compound, space group, system, functional, remark, result
reaction ScCp3* → ScCp2* + (Cp)* on Sc/Si-terminated ScSi(010) (axes c < a < b), -, -, harmonic transition-state theory on RPBE//rev-vdW-DF2, "only an estimate, as no saddle converged", log10 of the backward rate constant in site⁻¹ s⁻¹ at 300 °C and unit coverages 3.3; log10 of the reactive sticking coefficient at 300 °C -4.2
a-Al2O3 (7.2 OH/nm²), -, "band of the antisymmetric Al-O stretch of O bonded to three Al and Hf (mixed with the motion of the slab's own bonds; one mode per cell) at the reacting site after the step O-H* + HfCl4 → O-HfCl3* + HCl, 1.1 nm² supercell", DFT (PBEsol), "not checked against measurements; one small patch, and a learned potential made the glass; other bonds also changed, which the equation doesn't show; the product may have lower forms; rough, from few k-points", "absolute IR intensity A per cell (E ∥ surface, both directions summed) 650 km/mol"
amorphous In-Ga-Zn-O (In:Ga:Zn = 4:1:1), -, "Zn atom (with a share of the trapped electrons; neighbours O at 1.93, 1.94 and 2.15 Å; nearest metal In at 2.64 Å; 1.76 Å from the defect) at an O vacancy with one H 3.6 Å away (charge -1; as H on metal; the missing O was bonded to 2 In, 1 Ga and 1 Zn; the metals nearest to the vacant site are Zn at 1.8 Å, In at 1.8 Å, Zn at 2.5 Å, In at 2.7 Å and In at 3.5 Å)", HSE06 ΔSCF on r2SCAN geometries, "not checked against measurements; a learned potential made the glass; it may ionize in a larger cell; metals trap two of the electrons, and in HSE06 such forms are almost never as stable as charge +1; without the cell's charged background, about 0.2 eV higher per unit of positive charge", Zn 2p XPS binding energy shift vs. the mean over Zn atoms in the defect-free film -0.26 eV
AuSn, P6_3/mmc, "NiAs-type, uniaxial tension along [0001], other stress components relaxed", r2SCAN meta-GGA, -, transverse strain along [2-1-10] at 10% tensile strain -3.7 %
zinc-blende GaP, F-43m, "P on Ga's site, net spin 1 μB at charge +1 and 0 μB at charge 0", DD-r2SCAN, such values missed their lab check, "photon energy of vertical emission on electron capture at charge +1, if radiative 0.74 eV; vertical excitation energy from the VBM to the defect level, initial charge state +1 1.62 eV"
β-gallium oxide, -, "substitutional vanadium impurity at the gallium site, Ga site, CN = 4 (O), d_avg = 1.84 Å, M = 0 μB (q = +2), 1 μB (q = +1), metastable at q = +1", HSE06 + one-dimensional multiphonon theory, "the host also self-traps holes; the repulsion is overstated; such values missed their lab check badly, and real capture can be far faster", "hole-capture cross section of the +1 charge state at 300 K, direct multiphonon process 9.8e-22 cm²; hole-capture cross section of the +1 charge state at 150 K, direct multiphonon process 2.3e-23 cm²; hole-capture cross section of the +1 charge state at 450 K, direct multiphonon process 7e-21 cm²; hole trapping coefficient at 300 K via direct multiphonon emission, trap charge state +1 prior to capture 5.9e-15 cm³/s; activation energy of the hole capture cross section near 300 K for charge state +1 0.13 eV"
"indium gallium oxide (amorphous, 1 In per 5 Ga)", -, "O atom (bonded to 3 Ga; 3.73 Å from the defect) at interstitial H (charge -1; as a hydroxyl; nearest metals Ga at 2.4 Å, Ga at 2.5 Å, Ga at 2.5 Å, Ga at 2.7 Å and Ga at 2.8 Å)", LAK on r2SCAN geometries, "such values missed their lab check; a learned potential made the glass; metals trap two of the electrons, and in HSE06 such forms are almost never as stable as charge +1", nuclear quadrupole coupling constant C_Q of ¹⁷O 5.79 MHz
iridium, Fm-3m, "(111) cleavage through a layer of interstitial H, 1 H per 2 primitive in-plane unit cells (planar density 7.82 × 10¹⁴ cm⁻²), electrically neutral cell, fracture plane between layers initially 2.22 Å apart", r2SCAN meta-GGA, not checked against measurements, energy per unit cross-sectional area to cleave into two relaxed surfaces 3.02 J/m^2
"indium zinc oxide (amorphous, 1 In per 3 Zn)", -, "O atom (bonded to 1 In and 3 Zn; 2.90 Å from the defect) at an O vacancy (charge 0; the missing O was bonded to 2 In and 1 Zn; nearest metals Zn at 1.2 Å, In at 1.9 Å, In at 2.1 Å, Zn at 3.2 Å and Zn at 3.4 Å)", LAK on r2SCAN geometries, "such values missed their lab check; a learned potential made the glass; the sign means little, as η is near 1", nuclear quadrupole coupling constant C_Q of ¹⁷O -1.07 MHz
nonpolar layered hexagonal AlN in which the layers are held flat and yttrium substitutes for 16.7% of all cations while occupying only alternate basal layers, -, "relaxed lattice, Al40Y8N48 simulation cell", HSE06 on r2SCAN+rVV10 geometries, not checked against measurements, "VBO vs. wurtzite phase, anion-site alignment 1.03 eV; conduction-band offset relative to the wurtzite phase, aligned at the anions 0.02 eV"
ZB gallium arsenide, -, "arsenic–vacancy defect pair (AsGa–VGa), charge 0, spin 1/2, about C1 symmetry, nucleus: As with 3 Ga at 2.43 to 2.46 Å, with the most spin", DD-PBE0 on HSE06 geometries, probably depends on the cell's size; the isotropic part lacks core polarization, A_iso(⁷⁵As) 288 MHz; axial component T of the As-75 hyperfine tensor (A∥ = a_iso + 2T) 127 MHz
antiparallel bilayer of GaSe-type AlS on PtS2 in AbC CbbC stacking, -, "atomic planes listed from the bottom, A/B/C for anions, layers strained to share one in-plane unit cell", r2SCAN+rVV10, not checked against measurements, energy relative to AbC AccA stacking 70.95 meV per unit cell; perpendicular distance between facing atomic planes of neighbouring layers 3.794 Å; electrostatic potential jump from the vacuum below to the vacuum above 60.5 mV
amorphous In-Ga-Zn oxide (In:Ga:Zn = 2:3:1), -, "O atom (bonded to 2 In and 1 Ga at 1.84 to 2.20 Å), defect-free, quenched sample 5", LAK on r2SCAN geometries, such values missed their lab check; a learned potential made the glass, nuclear quadrupole coupling constant C_Q of ¹⁷O 4.78 MHz
"AlI3* dissociation to AlI2* + I* on the Al/Rh termination of RhAl(110), I-precovered at 4.9 nm⁻²", -, 1.01 nm² surface supercell, rev-vdW-DF2, "this method missed its lab check on clean surfaces' barriers; an adsorbed state may be short-lived; the barrier may be too high, as the path starts above the reactants' lowest state; no saddle, and the path may rise further", "barrier along the proposed path, relative to the adsorbed reactant 0.39 eV"
SiO2 on a Si(001) substrate (model #3), -, "Si dangling bond (backed by three Si, a centre of the Pb family) near the interface, 0.9 Å into the Si from interface 1, total charge 0, reaction: Si-H + H′2 → Si-H′ + HH′", RPBE + transition-state theory with a kT/h prefactor, one path at one site in one model; the same calculation in HSE06 missed its lab check, log10 of the ZPE-corrected forward rate constant in s⁻¹ at 125 °C -18.0; log10 of the ZPE-corrected forward rate constant in s⁻¹ at 400 °C -5.1; zero-point-corrected log10 of the reverse reaction rate in s⁻¹ at 125 °C -15.5; zero-point-corrected log10 of the reverse reaction rate in s⁻¹ at 400 °C -3.7
"Cl2 adsorbed on aminated monoclinic HfO2(001), with 3.8 bridging NH2 and 3.8 bridging OH per nm²", -, "coverage 0.95 per nm², intact", r2SCAN+rVV10, "not checked against measurements; the surface is metastable, as it has a lower form; at best metastable, as a reacted form is lower in r2SCAN+rVV10; a bond of the surface opens", adsorbate binding energy E_b (more negative = stronger binding) -0.64 eV
amorphous In-Zn oxide (In:Zn = 1:1), -, "H atom (neighbours Zn at 1.70 Å (which has 3 O), Zn at 1.71 Å (3 O), Zn at 2.13 Å (5 O); nearest O at 2.60 and 2.72 Å) at interstitial H (charge -1; as H on metal; nearest metals Zn at 1.7 Å, Zn at 1.7 Å, Zn at 2.1 Å, In at 3.4 Å and Zn at 3.5 Å)", LAK on r2SCAN geometries, "such values missed their lab check, which had only other elements; a learned potential made the glass; usually not the lowest form at this charge; includes a lasting rearrangement of the glass", ²H quadrupolar coupling constant (C_Q) -0.045 MHz; η (EFG) 0.54
interstitial H near the interface of SiO2 on the polar faces of 4H-SiC (model 3), -, "5.0 Å into the amorphous SiO2 from interface 1, the Si face, (0001), of 4H-SiC against SiO2, bonded to 1 O at charge +1, bonded to 1 Si at charge -1", r2SCAN meta-GGA, one site in one model; the same calculation in HSE06 missed its lab check, effective U for charge state 0 -1.12 eV
"Pca2₁ Hf0.75Zr0.25O2 with 12.5% La on cation sites, compensated by vacancies on 3.12% of O sites", -, "fully relaxed at zero stress, one Hf21Zr7La4O62 special quasirandom structure, uniform switching path that exchanges the polar and spacer layers", r2SCAN+rVV10, not checked against measurements; the band's highest image may be no saddle, ferroelectric switching barrier 97.7 meV per formula unit
reaction Mo(CH2CHCH2)Cp(CO)2* + O* → Mo(CH2CHCH2)Cp(CO)* + CO2* on Mo(111), -, -, harmonic transition-state theory on rev-vdW-DF2, "this method missed its lab check on barriers; the barrier may be far too high, as the path may not begin at the reactant's lowest pose; only an estimate, as no saddle converged", "log10(k_f/s⁻¹) at 200 °C, per site at unit coverages -6.4; log10(k_f/s⁻¹) at 300 °C, per site at unit coverages -2.8; log10(k_f/s⁻¹) at 400 °C, per site at unit coverages -0.2"
interstitially incorporated O close to where an amorphous HfO2 film meets a single layer of WSe2, -, "6.8 Å into the amorphous HfO2 from interface 2, bonded to 3 Hf at charge 0, bonded to 3 Hf at charge -2, Fermi level at the VBM of monolayer WSe2, against O2 molecules", HSE06+D3(BJ), one site in one model; its depth differs with its charge; not checked against measurements, E_form(q = -2) -0.89 eV
Cl-for-O substitution in amorphous In-Zn oxide with 1 In to every 5 Zn, -, "O site, originally CN = 4 with r(O–Zn) = 1.94, 1.94, 2.03, 2.14 Å", HSE06 (relaxed in HSE06), a learned potential made the glass; not checked against measurements; one site in one model; includes a lasting rearrangement of the glass, "incorporation energy of ½Cl2 into the O vacancy (initial charge 0, final charge +1, Fermi energy at the CBM, negative if exothermic) -2.60 eV; incorporation energy of ½Cl2 into the O vacancy (initial charge +2, final charge +1, Fermi energy at the CBM, negative if exothermic) -1.92 eV"
"monolayer of MoS2, then modified (S replaced by 2 O: 5.7 per nm²)", -, "recoil ejection of SO2 from the surface, whole SO2 group kicked along the outward surface normal, 2 S–O bonds to the surface, group's S atom 0.71 Å below the topmost atom, 1.40 nm² cell, 0 K", r2SCAN molecular dynamics, "not checked against measurements; may be off, as the trajectory didn't conserve energy well", "kinetic energy left in the outward centre-of-mass motion of SO3 once free of the surface, estimated for a recoil of 1.678 eV 0.07 eV"
CoSi2, Fm-3m, "added Ge atom, having taken the site of one Co, which it pushed off", r2SCAN meta-GGA, not checked against measurements; probably only metastable against splitting into two defects, "relative formation energy of Ge (most stable site = 0) under extreme Co-rich conditions, at which a native defect forms at no energy cost 1.57 eV; relative formation energy of Ge (most stable site = 0) under extreme Si-rich conditions, at which a native defect forms at no energy cost 1.32 eV; relative formation energy of Ge (most stable site = 0) at chemical potentials midway between the two limits 1.34 eV"